First-principles data

DFT-PBEsol gives Heusler LuCu2In (Fm-3m) (+2.25% shear strain between [110] and [001]) a density of states within about 0.2 eV of the Fermi level of 0.330 states/eV per atom, a mean Fermi velocity of 7.149 10⁵ m/s, an energy relative to the unstrained cell of 1.514 meV/atom and a shear stress of 1.363 GPa.
DFT-PBEsol gives Ni₂MnGa (Fm3̄m, cubic) (+4.5% (111) biaxial strain, out-of-plane dimension fixed) a density of states within about 0.2 eV of the Fermi level of 0.717 states/eV per atom, a mean Fermi velocity of 4.169 10⁵ m/s, a spin polarisation near the Fermi level of -33.57 %, a largest spin moment on one atom of 3.353 μB, an energy relative to the unstrained cell of 57.17 meV/atom and a mean in-plane stress, positive in tension of 15.51 GPa. In experiments on unstrained Ni2MnGa (Fm-3m), the ordered moment is 3.05 μB (for Mn, 220 K, powder neutron diffraction).